According to LAK on r²SCAN geometries, an O atom (bonded to 2 In and 2 Zn at 1.95 to 2.14 Å) in amorphous mixed oxide of indium, gallium and zinc in the atomic proportions 1:1:2 (defect-free quenched configuration #5) (remark: such values missed their lab check; a learned potential made the glass) has an electric quadrupole coupling constant C_Q of the O-17 nucleus of -3.25 MHz.
According to LAK on r²SCAN geometries, an O atom (neighbours Zn at 1.84 Å (which has 3 O), In at 2.09 Å (6 O), In at 2.11 Å (6 O); 3.0 Å from the defect) at an O vacancy (charge 0; the missing O was bonded to 1 In, 1 Ga and 2 Zn; nearest metals Ga at 1.7 Å, In at 1.8 Å, Zn at 2.5 Å, Zn at 2.6 Å and Ga at 3.4 Å) in amorphous phase of InGaZnO4 (270 K/ps quench) (remark: such values missed their lab check; a learned potential made the glass) has an electric quadrupole coupling constant C_Q of the O-17 nucleus of 3.64 MHz and an electric field gradient asymmetry parameter of 0.45.
At the r2SCAN level, an O atom (bonded to 1 Ga and 3 Zn; 3.17 Å from the defect) at interstitial H (charge +1; as a hydroxyl; nearest metals Ga at 2.4 Å, Zn at 2.5 Å, Zn at 2.5 Å, Zn at 2.6 Å and Zn at 2.8 Å) in a-GaZnO (Ga:Zn = 1:2) (remark: such values missed their lab check; a learned potential made the glass; includes a lasting rearrangement of the glass) shows an electric quadrupole coupling constant C_Q of the O-17 nucleus of 1.61 MHz and an electric field gradient asymmetry parameter of 0.75.
According to LAK on r²SCAN geometries, an O atom (bonded to 1 In, 1 Ga and 2 Zn; 3.01 Å from the defect) at interstitial H (charge -1; as H on metal; nearest metals Zn at 1.6 Å, In at 1.9 Å, In at 3.0 Å, Zn at 3.3 Å and Zn at 3.3 Å) in amorphous In-Ga-Zn oxide (In:Ga:Zn = 2:2:1) (remark: such values missed their lab check; a learned potential made the glass; usually not the lowest form at this charge; includes a lasting rearrangement of the glass) has an electric quadrupole coupling constant C_Q of the O-17 nucleus of 2.66 MHz.
At the HSE06 on r²SCAN geometries level, an O atom (bonded to 3 Ga at 1.85 to 1.92 Å) (the lower in coupling of 2 such) in a-Ga2O3 (defect-free quenched configuration #4) (remark: such values missed their lab check; a learned potential made the glass) shows an electric quadrupole coupling constant C_Q of the O-17 nucleus of 5.85 MHz.
At the r2SCAN level, an O atom (bonded to 3 In; to 4 In without the defect; 3.20 Å from the defect) at interstitial H (charge -1; as H on metal; nearest metals In at 1.9 Å, In at 2.0 Å, In at 2.7 Å, In at 2.9 Å and In at 3.4 Å) in a-InZnO (In:Zn = 5:1) (remark: such values missed their lab check; a learned potential made the glass; usually not the lowest form at this charge; includes a lasting rearrangement of the glass) shows an electric quadrupole coupling constant C_Q of the O-17 nucleus of 3.79 MHz and an electric field gradient asymmetry parameter of 0.42.
According to r2SCAN, an O atom (bonded to 3 In and 1 Zn; 3.66 Å from the defect) at interstitial H (charge +1; as a hydroxyl; nearest metals In at 2.6 Å, Ga at 2.6 Å, In at 2.7 Å, Ga at 2.8 Å and In at 2.8 Å) in amorphous mixed oxide of indium, gallium and zinc in the atomic proportions 2:1:1 (remark: such values missed their lab check; a learned potential made the glass) has an electric quadrupole coupling constant C_Q of the O-17 nucleus of 2.26 MHz and an electric field gradient asymmetry parameter of 0.81.
According to r2SCAN, an O atom (bonded to 3 In; 2.40 Å from the defect) at interstitial H (charge -1; as a hydroxyl; nearest metals In at 2.6 Å, Ga at 2.6 Å, In at 2.8 Å, In at 2.8 Å and In at 3.1 Å) in a-InGaO (In:Ga = 3:1) (remark: such values missed their lab check; a learned potential made the glass; it may ionize in a larger cell; metals trap two of the electrons, and in HSE06 such forms are almost never as stable as charge +1; includes a lasting rearrangement of the glass) has an electric quadrupole coupling constant C_Q of the O-17 nucleus of 4.42 MHz and an electric field gradient asymmetry parameter of 0.49.